First-principles data

Q: What does r2SCAN+rVV10 give for LaCm₃O₄Br₄ (Amm2, no. 38)?
A: The electron DOS effective mass is 1.6 m₀, the effective density of states in the conduction band at 300 K is 5.2e+19 per cm³, the spacing of the two lowest conduction bands in the spin channel of the CBM is 0.07 eV, the m_h is 10 m₀, the effective hole mass for density of states calculations is 8.0 m₀ and the effective density of states for holes at T = 300 K is 5.7e+20 per cm³.

Q: What does r2SCAN+U+rVV10 give for the cesium nickel indium chloride CsNiInCl₆ (P312, no. 149)?
A: The electron DOS effective mass is 16 m₀, the effective density of states in the conduction band at 300 K is 1.6e+21 per cm³, the spacing of the two lowest conduction bands in the spin channel of the CBM is 0.00 eV, the energy separation to the opposite-spin conduction band minimum is 0.62 eV, the m_h is 6.9 m₀ and the effective hole mass for density of states calculations is 7.4 m₀.

Q: What does r²SCAN give for CaS₂O₇ (P1̄, no. 2)?
A: The electron DOS effective mass is 0.68 m₀, the effective density of states in the conduction band at 300 K is 1.4e+19 per cm³, the energy separation between the two lowest conduction bands is 0.82 eV, the m_h is 27 m₀, the effective hole mass for density of states calculations is 17 m₀ and the effective density of states for holes at T = 300 K is 1.7e+21 per cm³.

Q: What does r²SCAN give for CaZnZr2N4 (Cmcm)?
A: The electron DOS effective mass is 0.82 m₀, the effective density of states in the conduction band at 300 K is 1.9e+19 per cm³, the energy separation between the two lowest conduction bands is 0.07 eV, the m_h is 1.2 m₀, the effective hole mass for density of states calculations is 2.2 m₀ and the effective density of states for holes at T = 300 K is 8.4e+19 per cm³.

Q: What does r²SCAN give for Ca3ZnPu2N6 (C2/m)?
A: The electron DOS effective mass is 10 m₀, the effective density of states in the conduction band at 300 K is 8e+20 per cm³, the spacing of the two lowest conduction bands in the spin channel of the CBM is 0.01 eV, the m_h is 3.3 m₀, the effective hole mass for density of states calculations is 7.8 m₀ and the effective density of states for holes at T = 300 K is 5.5e+20 per cm³.

Q: What does r2SCAN+U give for the titanium niobium oxide TiNbO₄ (P1̄, no. 2)?
A: The electron DOS effective mass is 3.4 m₀, the effective density of states in the conduction band at 300 K is 1.5e+20 per cm³, the spacing of the two lowest conduction bands in the spin channel of the CBM is 0.04 eV, the m_h is 6.5 m₀, the effective hole mass for density of states calculations is 5.9 m₀ and the effective density of states for holes at T = 300 K is 3.6e+20 per cm³.

Q: What does r2SCAN+U give for the magnesium cobalt palladium oxide MgCoPdO₄ (Imma, no. 74)?
A: The electron DOS effective mass is 1.0 m₀, the effective density of states in the conduction band at 300 K is 2.6e+19 per cm³, the spacing of the two lowest conduction bands in the spin channel of the CBM is 0.00 eV, the m_h is 2.2 m₀, the effective hole mass for density of states calculations is 5.7 m₀ and the effective density of states for holes at T = 300 K is 3.4e+20 per cm³.

Q: What does r²SCAN give for the yttrium gallium tin oxide Y₃Ga₅SnO₁₄ (P321, no. 150)?
A: The electron DOS effective mass is 0.39 m₀, the effective density of states in the conduction band at 300 K is 6.1e+18 per cm³, the energy separation between the two lowest conduction bands is 1.99 eV, the m_h is 6.9 m₀, the effective hole mass for density of states calculations is 12 m₀ and the effective density of states for holes at T = 300 K is 1e+21 per cm³.

Task: estimate the r2SCAN+rVV10 result for SrEuBr2F2 (P4mm).
Answer: electron DOS effective mass 0.37 m₀, effective density of states in the conduction band at 300 K 5.8e+18 per cm³, spacing of the two lowest conduction bands in the spin channel of the CBM 0.43 eV, energy separation to the opposite-spin conduction band minimum 0.18 eV, effective hole mass for density of states calculations 32 m₀ and effective density of states for holes at T = 300 K 4.6e+21 per cm³

Task: estimate the r2SCAN+U+rVV10 result for the cerium nickel chloride CeNiCl₆ (P3̄1m, no. 162).
Answer: electron DOS effective mass 41 m₀, effective density of states in the conduction band at 300 K 6.5e+21 per cm³, spacing of the two lowest conduction bands in the spin channel of the CBM 0.00 eV, m_h 3.9 m₀, effective hole mass for density of states calculations 5.9 m₀ and effective density of states for holes at T = 300 K 3.6e+20 per cm³

Task: estimate the r²SCAN result for the magnesium zirconium sulfide Mg₆ZrS₈ (Fm3̄m, no. 225).
Answer: electron DOS effective mass 4.6 m₀, effective density of states in the conduction band at 300 K 2.5e+20 per cm³, energy separation between the two lowest conduction bands 0.00 eV, m_h 1.2 m₀, effective hole mass for density of states calculations 4.5 m₀ and effective density of states for holes at T = 300 K 2.4e+20 per cm³

Q: What does r²SCAN give for K₂Mg(H₂P₂O₇)₂·2H₂O (P1̄, no. 2)?
A: The electron DOS effective mass is 0.53 m₀, the effective density of states in the conduction band at 300 K is 9.7e+18 per cm³, the energy separation between the two lowest conduction bands is 2.27 eV, the m_h is 26 m₀, the effective hole mass for density of states calculations is 20 m₀ and the effective density of states for holes at T = 300 K is 2.2e+21 per cm³.